DFT results

formula; symmetry; system; lab value; functional; remark; bulk modulus [GPa]
InAlAsP; Pmn21; on the lattice of InGaAsP; -; PBEsol; -; 71
Hf5SiN8; R-3m; -; -; MACE-MPA-0+D3(BJ) (machine-learned potential); -; 217
CoPt2Ni; P3m1, no. 156; -; -; PET-OMat-S (machine-learned potential); -; 214
B3P2As; Cmc2_1, no. 36; -; -; GFN1-xTB (tight binding); -; 159
Al2SeS; P-6m2, no. 187; -; -; PBE+D3; -; 33
GaAlNP; P3m1; -; -; PBEsol; -; 110
ReSTe; R3m, no. 160; -; -; LDA; -; 65
NaCuCl2; P4/mmm, no. 123; -; -; PBE; -; 37
YSc2N3; Cmcm, no. 63; -; -; PET-OMat-S (machine-learned potential); -; 146
fluorite-type PtGa2; Fm-3m; -; -; PBE; -; 108
Rb6PbO5; I4mm, no. 107; -; -; MACE-MPA-0 (machine-learned potential); -; 32
SnGe; F-43m; -; -; GFN1-xTB (tight binding); -; 65
MnFePtNi5; P4/mmm, no. 123; -; -; MACE-MPA-0 (machine-learned potential); -; 196
TiMo; Pm-3m, no. 221; -; -; PBEsol; -; 187
NbMoC2; P4/mmm, no. 123; -; -; r2SCAN; -; 327
PbTaO3; Pm-3m, no. 221; -; -; PBEsol; -; 207
Al4GeO8; C2/m, no. 12; -; -; MACE-MPA-0 (machine-learned potential); -; 170
K2TaNbO6; Fm-3m, no. 225; -; -; r2SCAN; -; 202
TiTaAl6; Cmmm; -; -; EAM (force field); -; 96
CsBr; P6_3/mmc, no. 194; -; CsBr (CsCl structure, Pm-3m): bulk modulus 15.9 GPa (298 K, adiabatic); PET-MAD-S 1.6 (machine-learned potential); -; 8
Cr4N3; I4/mmm, no. 139; -; -; PET-OMat-S (machine-learned potential); -; 158
Zr4Mo5Fe3; C2/m, no. 12; -; -; EAM (force field); -; 205
HfSi6C7; R3m, no. 160; -; -; SevenNet-0+D3(BJ) (machine-learned potential); -; 221
wurtzite GaSb; P6_3mc, no. 186; -; GaSb (phase not stated): bulk modulus 56.4 GPa (298 K, cubic, from single-crystal elastic constants); PBE; -; 45
L12 Cu3Pt; -; -; -; PBE; -; 165
CaPbTi2O6; Pmm2, no. 25; -; -; SevenNet-0 (machine-learned potential); doubtful: it relaxed to a cell whose proportions differ from the given one's by over 8%; 66
AuCu3-type ThSn3; Pm-3m, no. 221; -; -; PET-MAD-S 1.6 (machine-learned potential); -; 78
InBNP; P-6m2, no. 187; -; -; PET-OMAD-S+D3(BJ) (machine-learned potential); -; 85
LaPb3; Pm-3m; on the lattice of LaSn3; -; PET-OMat-S (machine-learned potential); -; 72
NaBi; P4/mmm; -; -; PBEsol; -; 32
CrFePd6; I4mm, no. 107; -; -; SevenNet-0 (machine-learned potential); -; 169
NiIrGe; P4/nmm, no. 129; -; -; SevenNet-l3i5 (machine-learned potential); -; 255